r2SCAN+rVV10 run on Si0.5Ge0.5(100) with OH on the Si end and H on the Ge end of each dimer, placed on alternate sides of the row, reaction O-H* + Ru(tmm)(CO)3 → O-Ru(CO)3(tmm·H)* (Ru(tmm)(CO)3 = tricarbonyl(trimethylenemethane)ruthenium), surface cell area 1.22 nm² (remark: this method missed its lab check on barriers; a lower path may exist; one random arrangement of the alloy; the saddle covers only part of the step; the saddle may be that of another motion) finished: surface reaction barrier starting from the adsorbed state = 1.01 eV, ΔE‡ relative to the separated reactants = 0.38 eV
transition-state theory on optB88-vdW//r2SCAN+rVV10 run on bare copper(111), tricarbonyl(trimethylenemethane)ruthenium adsorbed on a full inhibitor layer of octylphosphonic acid (bound by OctPO3H2 → PC8H18O3* + ½ H2; 5.4 per nm²), less one molecule per cell,, lateral cell area 1.48 nm², under 10 Pa of gas (remark: not checked against measurements; the reference layer relaxed to a lower form; with estimated vibrations) finished: common logarithm of the fraction of sites occupied by the intact molecule at equilibrium at 250 °C, disregarding reactions = -9.4
transition-state theory on r2SCAN+rVV10 run on amorphous SiO2 after drying, with exposed, strained Si and a free OH coverage of 1.4 per nm², HfCl4 adsorbed, lateral cell area 1.45 nm², under 10 Pa of gas (remark: not checked against measurements; one patch of a glass that a learned potential made; the slab has a lower form) finished: common logarithm of the fraction of sites occupied by the intact molecule at equilibrium at 250 °C, disregarding reactions = -2.3
transition-state theory on optB88-vdW//r2SCAN+rVV10 run on bare tungsten(110), MoCl5 adsorbed on a full inhibitor layer of phenol (bound by phenol → C6H5O* + ½ H2; 2.7 per nm²), lateral cell area 1.48 nm², under 10 Pa of gas (remark: not checked against measurements; with estimated vibrations) finished: common logarithm of the fraction of sites occupied by the intact molecule at equilibrium at 400 °C, disregarding reactions = -1.1
transition-state theory on rev-vdW-DF2//r2SCAN+rVV10 run on pristine TiN(100), reaction Ru(tmm)(CO)3 → Ru(tmm)(CO)2* + CO* (Ru(tmm)(CO)3 = tricarbonyl(trimethylenemethane)ruthenium) at a full inhibitor layer of dichlorodimethylsilane (bound by SiMe2Cl2 → SiC2H6Cl* + Cl*; 1.7 per nm²), lateral cell area 1.78 nm², under 10 Pa of gas (remark: not checked against measurements; a higher saddle may lie on the way; its electronic state is in doubt; no saddle was found; the products lie above the transition state; with estimated vibrations) finished: log10(forward TOF / s⁻¹) at 250 °C, without the back reaction = -0.8
ωB97M-V//r2SCAN+rVV10 run on a-HfO2 with a surface OH coverage of 6.7 per nm², HfCl4 adsorbed on a full inhibitor layer of dichlorodimethylsilane (bound by SiMe2Cl2 + H* → SiC2H6Cl* + HCl; 3.3 per nm²), surface cell area 1.19 nm² (remark: not checked against measurements; one patch of a glass that a learned potential made) finished: E_ads of the molecule (negative = bound) = -0.81 eV
rev-vdW-DF2//r2SCAN+rVV10 run on bare ruthenium(0001), reaction C7H18NSi* + H2O → SiMe3(NEt2) + OH* at a full inhibitor layer of (diethylamino)trimethylsilane (bound by SiMe3(NEt2) → SiC7H18N* + ½ H2; 1.9 per nm²), surface cell area 1.57 nm² (remark: r2SCAN+rVV10 missed its lab check on layers' densities and losses; includes a rearrangement of the surface) finished: surface reaction barrier starting from the adsorbed state = 0.73 eV
transition-state theory on HSE06-D3(BJ)//r2SCAN+rVV10 run on amorphous Si3N4 with 4.3 NH2 and 4.3 NH per nm², carrying the product of N-H* + MoCp2H2 → N-MoH2(C5H5)* + CpH, reaction MoH2(C5H5)* + H2 → MoH3* + CpH, lateral cell area 1.16 nm², under 10 Pa of gas (remark: not checked against measurements; a lower path may exist; includes a rearrangement of the surface; its edge-sharing tetrahedra may be unusually reactive; one patch of a glass that a learned potential made; the slab has a lower form; with estimated vibrations) finished: log10 k_fwd (k_fwd in s⁻¹, adsorbed reactant) at 250 °C = 6.8
transition-state theory on r2SCAN+rVV10 run on amorphous Al2O3 with 7.2 OH per nm², reaction O-H* + InCp → O-In* + CpH (InCp = (cyclopentadienyl)indium) at a full inhibitor layer of aniline (bound by aniline + OH* → C6H6N* + H2O; 4.5 per nm²), 1.11 nm² cell, gas at 10 Pa (remark: not checked against measurements; one patch of a glass that a learned potential made; the slab has a lower form; with estimated vibrations) finished: kB T² d ln k/dT for the reaction from the adsorbed state at 250 °C = 1.86 eV, lg(A/s⁻¹) for the forward reaction of the adsorbed reactant, T = 250 °C = 12.5, log10 k_fwd (k_fwd in s⁻¹, adsorbed reactant) at 250 °C = -5.4, log10 of the reverse rate constant in s⁻¹ at 250 °C = -0.6, log10 of the reaction probability at 250 °C = -19.3
transition-state theory on optB88-vdW//r2SCAN+rVV10 run on bare platinum(111), reaction Ru(tmm)(CO)3 → C7H5O3Ru* + H* (by C-H scission; Ru(tmm)(CO)3 = tricarbonyl(trimethylenemethane)ruthenium) at a full inhibitor layer of butylphosphonic acid (bound by BuPO3H2 → PC4H10O3* + ½ H2; 4.8 per nm²), less one molecule per cell,, lateral cell area 1.67 nm², under 10 Pa of gas (remark: not checked against measurements; an unconfirmed saddle; the reference layer relaxed to a lower form; with estimated vibrations) finished: log10 of the site-normalised net rate (s⁻¹) at 150 °C, parallel reactions not considered = -14.8, log10 of the site-normalised net rate (s⁻¹) at 250 °C, parallel reactions not considered = -12.4, log10 of the site-normalised net rate (s⁻¹) at 350 °C, parallel reactions not considered = -10.7
transition-state theory on rev-vdW-DF2//r2SCAN+rVV10 run on OH-terminated a-WO3 (4.1 OH/nm²) as a model for tungsten native oxide, reaction O-H* + MoCl5 → O-MoCl4* + HCl at a full inhibitor layer of ethanol (bound by EtOH + OH* → C2H5O* + H2O; 3.4 per nm²), lateral cell area 1.46 nm², under 10 Pa of gas (remark: not checked against measurements; a surface atom is drawn up, over an unknown barrier; from a constrained structure, not a true saddle; one patch of a glass that a learned potential made; the products lie above the transition state; with estimated vibrations) finished: kB T² d ln k/dT for the reaction from the adsorbed state at 400 °C = 0.37 eV, log10 k_fwd (k_fwd in s⁻¹, adsorbed reactant) at 400 °C = 10.4, log10 of the reaction probability at 400 °C = -1.6
optB88-vdW//r2SCAN+rVV10 run on bare cubic TaN(100), distorted, reaction Hf(NMe2)4 → C8H23HfN4* + H* (by C-H scission, on the surface's metal atoms; Hf(NMe2)4 = tetrakis(dimethylamido)hafnium) at a full inhibitor layer of aniline (bound by aniline → C6H6N* + ½ H2; 3.9 per nm²), less one molecule per cell,, 1.54 nm² cell (remark: not checked against measurements; its electronic state is in doubt; the ideal slab's distortion is peculiar to this cell) finished: energy of the adsorbed products relative to the separated reactants = -2.11 eV
transition-state theory on r2SCAN+rVV10 run on clean (001) surface of C54-TiSi2, (cyclopentadienyl)trimethoxohafnium adsorbed, surface cell area 1.57 nm² (remark: not checked against measurements; the slab has a lower form) finished: Arrhenius activation energy for molecular desorption (250 °C) = 3.46 eV, log10 of the attempt frequency for molecular desorption in s⁻¹ at 250 °C = 22.5, log10 of the first-order rate constant for molecular desorption in s⁻¹ at 150 °C = -18.8, log10 of the first-order rate constant for molecular desorption in s⁻¹ at 250 °C = -10.9, log10 of the first-order rate constant for molecular desorption in s⁻¹ at 350 °C = -5.5, log10 of the first-order rate constant for molecular desorption in s⁻¹ at 450 °C = -1.7
transition-state theory on rev-vdW-DF2//r2SCAN+rVV10 run on disordered RuO2 layer on Ru(0001), with 3.8 OH per nm² (a model of ruthenium's native oxide), bis(cyclopentadienyl)cobalt adsorbed, 1.57 nm² cell (remark: not checked against measurements; crowded by its periodic images; its electronic state is in doubt; one patch of a glass that a learned potential made; the adsorbed molecule is an ion) finished: Arrhenius activation energy for molecular desorption (250 °C) = 1.98 eV, log10 of the first-order rate constant for molecular desorption in s⁻¹ at 150 °C = -4.7, log10 of the first-order rate constant for molecular desorption in s⁻¹ at 250 °C = -0.2, log10 of the first-order rate constant for molecular desorption in s⁻¹ at 350 °C = 2.8, log10 of the first-order rate constant for molecular desorption in s⁻¹ at 450 °C = 5.0
optB88-vdW//r2SCAN+rVV10 run on molybdenum (110) surface with an ordered (2×1) oxygen adlayer in three-fold hollows at half-monolayer coverage, reaction MoO2Cl2 → MoO2Cl* + Cl* at a full inhibitor layer of (dimethylamino)trimethylsilane (bound by SiMe3(NMe2) → SiC3H9* + C2H6N*; 1.1 per nm²), surface cell area 1.82 nm² (remark: not checked against measurements; from a constrained structure, not a true saddle; the inhibitors move aside, over an unknown barrier) finished: ΔE‡ relative to the separated reactants = -2.03 eV, surface reaction barrier starting from the adsorbed state = 0.14 eV, TS energy on the inhibited surface relative to that on the uninhibited surface, each at its best site = -0.29 eV
transition-state theory on r2SCAN+rVV10 run on Si(100)-(2×1):H with one H per dimer atom, reaction Si-H* + MoO2Cl2 → Si-Cl* + MoHO2Cl, lateral cell area 1.18 nm², under 10 Pa of gas (remark: this method missed its lab check on sticking probabilities; a lower, reacted state exists) finished: kB T² d ln k/dT for the reaction from the adsorbed state at 250 °C = 0.99 eV, lg(A/s⁻¹) for the forward reaction of the adsorbed reactant, T = 250 °C = 12.1, log10 k_fwd (k_fwd in s⁻¹, adsorbed reactant) at 250 °C = 2.6, log10 of the reverse rate constant in s⁻¹ at 250 °C = 7.4, log10 of the reaction probability at 250 °C = -10.8